Compound	Symmetry	Theory	E_exf (RPA) [meV/Å²]
tungsten sulfoselenide (WSeS)	P-3m1	the RPA on parting layers (on PBEsol's orbitals, with r2SCAN+D4's spacing and relaxation)	21.2
molybdenum sulfide selenide (MoSeS)	P-3m1	the RPA on parting layers (on PBEsol's orbitals, with r2SCAN+D4's spacing and relaxation)	21.0
lead cyanamide (PbCN2)	Pnma	the RPA on parting layers (on PBEsol's orbitals, with r2SCAN+rVV10's spacing and relaxation)	23.5
GaITe	Pnma	the RPA on parting layers (on PBEsol's orbitals, with r2SCAN+rVV10's spacing and relaxation)	12.3
ZrOTe	P4/nmm	the RPA on parting layers (on PBEsol's orbitals, with r2SCAN+D4's spacing and relaxation)	18.8
Bi2Sn3Te6	R-3m	the RPA on parting layers (on PBEsol's orbitals, with r2SCAN+rVV10's spacing and relaxation)	18.4
Cl2O2Pb2Zn	C2/m	the RPA on parting layers (on PBEsol's orbitals, with r2SCAN+rVV10's spacing and relaxation)	22.6
CdI2-type GeI2	P-3m1	the RPA on parting layers (on PBEsol's orbitals, with rev-vdW-DF2's spacing and relaxation)	12.6
InSiS3	P-31m	the RPA on parting layers (on PBEsol's orbitals, with r2SCAN+rVV10's spacing and relaxation)	14.9
BrCaHS	P63mc	the RPA on parting layers (on PBEsol's orbitals, with r2SCAN+rVV10's spacing and relaxation)	12.0
zinc phosphorus trisulfide (Zn2P2S6)	C2/m	the RPA on parting layers (on PBEsol's orbitals, with r2SCAN+rVV10's spacing and relaxation)	14.9
SbSiTe3	R-3	the RPA on parting layers (on PBEsol's orbitals, with vdW-DF-cx's spacing and relaxation)	16.5
ClO3SbTe	Pnma	the RPA on parting layers (on PBEsol's orbitals, with r2SCAN+D4's spacing and relaxation)	31.2
Na2Hf(OH)6	R-3	the RPA on parting layers (on PBEsol's orbitals, with r2SCAN+rVV10's spacing and relaxation)	22.9
PbO	Pmn21	the RPA on parting layers (on PBEsol's orbitals, with r2SCAN+rVV10's spacing and relaxation)	20.0
AsInSe	Pnma	the RPA on parting layers (on PBEsol's orbitals, with r2SCAN+rVV10's spacing and relaxation)	21.4
Bi2Ca3Te6	R-3m	the RPA on parting layers (on PBEsol's orbitals, with r2SCAN+rVV10's spacing and relaxation)	17.0
MgSnF4	C2	the RPA on parting layers (on PBEsol's orbitals, with r2SCAN+rVV10's spacing and relaxation)	19.2
H2LiPSe2	C2/m	the RPA on parting layers (on PBEsol's orbitals, with r2SCAN+D4's spacing and relaxation)	12.5
AsS2	C2	the RPA on parting layers (on PBEsol's orbitals, with optB86b-vdW's spacing and relaxation)	17.2
aluminum monoselenide (AlSe)	P63/mmc	the RPA on parting layers (on PBEsol's orbitals, with optB86b-vdW's spacing and relaxation)	12.3
MgPSSe2	C2/m	the RPA on parting layers (on PBEsol's orbitals, with r2SCAN+rVV10's spacing and relaxation)	13.0